Simulation summary

Compound & Space group & Case & Method & Result \\
\hline
Zn2SnO4 & P4122 & Co on Sn's site & r²SCAN & nearest-neighbour distance d$_{NN}$ of Co (neighbour: O), charge +1 1.84 Å; displacement of Co from the lattice site in charge state +1 0.03 Å; nearest-neighbour distance d$_{NN}$ of Co (neighbour: O), charge 0 1.87 Å; displacement of Co from the lattice site in charge state 0 0.05 Å; nearest-neighbour distance d$_{NN}$ of Co (neighbour: O), charge -1 1.93 Å; displacement of Co from the lattice site in charge state -1 0.07 Å \\
bixbyite yttrium sesquioxide & - & interstitial Co atom & DD-RSH-CAM & nearest-neighbour distance d$_{NN}$ of Co (neighbour: O), charge -1 1.84 Å; nearest-neighbour distance d$_{NN}$ of Co (neighbour: O), charge -3 1.94 Å \\
ferroelectric lithium metatantalate & R3c, rhombohedral & interstitial Co atom & HSE06 & nearest-neighbour distance d$_{NN}$ of Co (neighbour: O), charge +4 1.82 Å; nearest-neighbour distance d$_{NN}$ of Co (neighbour: O), charge +3 1.88 Å; nearest-neighbour distance d$_{NN}$ of Co (neighbour: O), charge +2 2.04 Å; nearest-neighbour distance d$_{NN}$ of Co (neighbour: O), charge +1 2.11 Å \\